Crystal, Space group, System, Method, Remark, Result
monoclinic HfO₂, P2₁/c, "Si–F complex (Si_Hf–Fᵢ), charge -1, atom: F with 1 Si at 1.54 Å, part of the defect", r2SCAN ΔSCF, "such values missed their lab check, which had only other elements", core-level F 1s binding-energy shift (relative to F on O's site at charge +1) -0.84 eV; initial-state part of the F 1s shift (relative to F on O's site at charge +1) -1.53 eV; final-state (screening) part of the F 1s shift (relative to F on O's site at charge +1) 0.69 eV
amorphous Al₂O₃ with 7.2 F atoms/nm², -, "F atom (bonded to Al of the surface; one of 2 alike) of reacted NF3 (split into NO (with O from the slab, with no bond to the surface) and 3 × F (on Al)), surface concentration Γ = 0.90 nm⁻²", HSE06 ΔSCF on r2SCAN+rVV10 geometries, "not checked against measurements; one small patch, and a learned potential made the glass; the surface is metastable, as it has a lower form; other products may be lower; less sure, as electrons probably drifted into a level that the hole pulls down", core-level F 1s binding-energy shift (relative to F bonded to N in gaseous NF3) -3.05 eV
"Ir(111), with a quarter layer of O in fcc hollows (2×2)", -, "F atom (bonded to Si; one of 2 alike) of intact adsorbed SiF2, coverage 0.98 per nm²", PBEsol ΔSCF on r2SCAN+rVV10 geometries, not checked against measurements; a bond of the surface opens, "core-level F 1s binding-energy shift (relative to F bonded to Si in gaseous SiF2, after adding the adsorbate-free surface's work function) -2.67 eV"
pristine RuAl (110) facet, -, "F atom (bonded to Ti, and to Al of the surface; one of 2 alike) of intact adsorbed TiF4, surface concentration Γ = 1.00 nm⁻²", PBEsol ΔSCF on r2SCAN+rVV10 geometries, not checked against measurements, "core-level F 1s binding-energy shift (relative to F bonded to Ti in gaseous TiF4, after adding the adsorbate-free surface's work function) -3.39 eV"
4H-SiC, -, "N–F complex (N_C–Fᵢ), 4H polytype, charge 0, on the C site with 4 Si at 1.89 Å, atom: F with 3 Si at 1.80 to 1.98 Å, 1 N at 2.21 Å and 4 C at 2.26 to 2.29 Å, part of the defect", PBEsol ΔSCF on r2SCAN geometries, "such values missed their lab check, which had only other elements", core-level F 1s binding-energy shift (relative to F on C's site at charge +1) -1.57 eV
(0001) face of beta-Si₃N₄ bearing 6.0 NH₂ and 6.0 NH species per square nanometre, -, "F atom (bonded to Ti; accepting an H bond from N; one of 2 alike) of intact adsorbed TiF4, surface concentration Γ = 0.67 nm⁻²", HSE06 ΔSCF on r2SCAN+rVV10 geometries, not checked against measurements, core-level F 1s binding-energy shift (relative to F bonded to Ti in gaseous TiF4) -3.60 eV
α-cristobalite SiO2(101) with 4.9 single silanols per nm², -, "F atom (in a molecule with no bond to the surface; bonded to C; one of 3 alike) of intact adsorbed CF3COOH, coverage 0.61 per nm²", r2SCAN ΔSCF on r2SCAN+rVV10 geometries, not checked against measurements, core-level F 1s binding-energy shift (relative to F bonded to C in gaseous CF3COOH) -0.40 eV; initial-state part of the F 1s shift (relative to F bonded to C in gaseous CF3COOH) 0.22 eV; final-state (screening) part of the F 1s shift (relative to F bonded to C in gaseous CF3COOH) -0.62 eV
pristine NiAl (110) facet, -, "F atom (in F5W; bonded to W; one of 2 alike) of reacted WF6 (split into F5W (on Al and Ni) and F (on Al)), surface concentration Γ = 1.08 nm⁻²", PBEsol ΔSCF on r2SCAN+rVV10 geometries, not checked against measurements; other products may be lower, "core-level F 1s binding-energy shift (relative to F bonded to W in gaseous WF6, after adding the adsorbate-free surface's work function) -3.94 eV"